First-principles data

Formula  Space group  Theory  Remark  Average volume per atom [Å³ per atom]
BaSrZr2O6  R3m  rigid-ion Morse (force field)  doubtful  14.6